Crystal	Space group	System	Functional	Remark	Result
InGaZnO4	P2/m	W on In's site, with its cations ordered, on the In site with 6 O neighbours at a mean 2.19 Å, net spin 1 μB at charge +2 and 2 μB at charge +1	HISS	this method missed its lab check	(2+/1+) double donor level above the valence band 3.03 eV; (2+/1+) double donor level below the conduction band 1.01 eV
an adatom of Al on free-standing monolayer 1T-HfSe2	-	-	HSE06	such sites, shapes and spins missed their lab check	total spin magnetization for charge state +2 1 Bohr magnetons; nearest-neighbor distance of the Al atom (to Se) in the +2 charge state 2.47 Å; Al atom height h relative to the outer atomic plane of the sheet at charge +2 1.26 Å; Bader charge of the Al atom in charge state +2 1.55 e; total spin magnetization for charge state +1 0.0 Bohr magnetons; nearest-neighbor distance of the Al atom (to Se) in the +1 charge state 2.78 Å
a free-standing (001) film of 6 cation layers cut from tetragonal (P42/nmc) HfO2	-	indexed on a 3.6 × 3.6 × 5.2 Å cell, with 2 × (O replaced by NH) on each face per 25 Å² cell	PBEsol on r²SCAN+rVV10 geometries	not checked against measurements	energy of the uncleaved crystal above the bulk monoclinic phase (space group P21/c) 134.8 meV per cation
reactant complex of the gas-phase abstraction Ru(C6H6)(chd) + NH2 → Ru(cyclo[CH2CHCHCHCHCH])(C6H6) + NH3	-	doublet; chd: 1,3-cyclohexadiene	ωB97M-V//ωB97X-D3(BJ)	not checked against measurements	relative enthalpy at 298 K (vs. separated reactants) -11.3 kJ mol⁻¹
amorphous InGaZnO_x (In/Ga/Zn molar ratio 1/1/4)	-	O atom (bonded to 1 In, 1 Ga and 1 Zn at 1.83 to 2.18 Å), pristine, quenched model 2	LAK on r²SCAN geometries	such values missed their lab check; a learned potential made the glass	C_Q (e²qQ/h) of ¹⁷O 4.80 MHz
amorphous HfO2 film on a monolayer of WS2	-	O atom (bonded to 2 Hf at 1.92 to 1.97 Å with an angle of 136°; 6.6 Å into the amorphous HfO2 from the interface) in a stack	HSE06 on HSE06+D3(BJ) geometries	one small model of the interface	q_O (IAO, ground state) -0.72 e
gas-phase dissociative electron attachment e⁻ + Mn(EtCp) → Mn + EtCp⁻	-	-	r²SCAN-D4//ωB97X-D3(BJ)	not checked against measurements	thermochemical onset at 0 K 1.18 eV
surface reaction SiH(CH3)2_ads → SiHCH3_ads + CH3_ads over Mo(110)	-	-	harmonic transition-state theory on RPBE//rev-vdW-DF2	-	log10(k_f/s⁻¹) at 200 °C 7.2; log10(k_f/s⁻¹) at 300 °C 8.2; log10(k_f/s⁻¹) at 400 °C 8.9; base-10 logarithm of the per-site reverse rate constant in s⁻¹ at 300 °C and unit coverages 2.3